DFT results

The reaction Mn(SCH3)2* → Mn vacancy + Mn(SCH3)2(g) at a top Mn atom (originally bonded to 5 Cl) on MnCl2(10-14) (periodic surface cell, 1.58 nm² in area) was studied in rev-vdW-DF2//r²SCAN+rVV10 (remark: not checked against measurements), where its desorption energy of the volatile etch product equals 3.03 eV.

the surface dissociation step SiI2CH2CHCH2* + * → SiICH2CHCH2* + I* on Co/Si-terminated CoSi2(110) was studied in harmonic transition-state theory on optB88-vdW//rev-vdW-DF2 (remark: the same calculation in rev-vdW-DF2 missed its lab check on barriers), where its log10 k_fwd (s⁻¹) at 200 °C equals 11.9, its log10 k_fwd (s⁻¹) at 300 °C equals 12.0 and its log10 k_fwd (s⁻¹) at 400 °C equals 12.1.

Within DFT-LDA, magnesium-doped tetragonal ZrO2 (P42/nmc), 3.12% of cation sites, with O vacancies on 1.56% (compensating) plus 1.56% (uncompensated) of O sites (stress-free, Zr31MgO62 SQS supercell, one configuration) (remark: the same calculation in r2SCAN+rVV10 missed its lab check) is found to have a mean static dielectric constant at fixed strain of 39.1, a smallest principal component of the clamped static dielectric tensor of 21.4, a middle eigenvalue of the static dielectric tensor at fixed strain of 47.1 and a highest principal component of the static clamped-strain permittivity of 48.9.

Within RPBE ΔSCF on r²SCAN+rVV10 geometries, a Mo atom (in C6MoO5; bonded to 6 C) of reacted Mo(CO)6 (split into C6MoO5 (on Si and Ti) and O (on Si and Ti)) on pristine C54 TiSi2(001) (θ = 0.64 nm⁻²) (remark: not checked against measurements; the thin slab distorts; the surface is metastable, as it has a lower form; other products may be lower; less sure for a transition metal in a compound) is found to have a Mo 3d5/2 core-level shift vs. Mo bonded to 6 C in gaseous molybdenum hexacarbonyl (adsorbate-free surface work function added) of -2.81 eV.

Within ωB97M-V/SMD//B3LYP-D4, the aqueous cleavage of the Ge-O bond of GeF3-OSi(OH)3 (a cluster model of a silicate of Ge) by H3PO4 (3 further explicit waters, etchant at 1 mol/L, associative path) (remark: this method missed its lab check) is found to have a maximum Gibbs energy rise from the reactants or any minimum to a later transition state at 25 °C of 54.5 kJ mol⁻¹ and a log10 of the reaction rate per bond in 1/s from the Eyring equation at 25 °C with 1 M etchant of 3.3.

Within r²SCAN+rVV10, a perovskite BaZrO3 supercell of 8 formula units with 1 Ba vacancy and 1 O vacancy (lowest-energy ordering among those sampled, stress-free, SG Amm2, pseudocubic lattice parameters ordered a ≤ b ≤ c) (remark: this method missed its lab check) is found to have a wavenumber of the soft transverse optical phonon polarised along a of 202 1/cm, a soft-mode frequency ωs in the b direction of 202 1/cm, a wavenumber of the soft transverse optical phonon polarised along c of 100 1/cm, a Δε_soft/ε_ion along a of 0.16, a fraction of the b-axis ionic permittivity due to the soft mode of 0.16 and a c-axis soft-mode contribution normalized to the c-axis ionic dielectric constant of 0.21.

An In atom (bonded to 5 O; 3.85 Å from the defect) at an O vacancy holding one H (charge +1; as H on metal; the missing O was bonded to 2 In and 1 Zn; nearest metals Zn at 1.8 Å, In at 2.0 Å, In at 2.3 Å, In at 3.2 Å and Zn at 3.5 Å) in amorphous ternary oxide containing indium and zinc in a mole ratio of 1 to 2 was studied in LAK on r²SCAN geometries (remark: such values missed their lab check, which had only other elements; a learned potential made the glass), where its QCC C_Q for In-115 equals 161 MHz.

Within rev-vdW-DF2 on r²SCAN+rVV10 geometries, the reaction Ge-Se + CH3OH → Ge-OCH3 + H-Se of one molecule with one Ge-Se bond in a-GeSe (at one Ge–Se bond taken as typical, 2.42 Å long and at 93° to the leaving atom's other bond, attacked Ge coordinated to 3 Se and 1 Ge, leaving Se to 2 Ge) (remark: barely checked against measurements; a learned potential made the glass; probably about 0.2 eV too low, to judge by coupled cluster on molecules; leaves out any barrier to the bond's final parting; a higher saddle may lie on the way) is found to have an energy of the activated complex relative to the free gas and the bare glass of 2.56 eV and a reaction barrier measured from the molecule's most stable state beside the bond of 1.50 eV.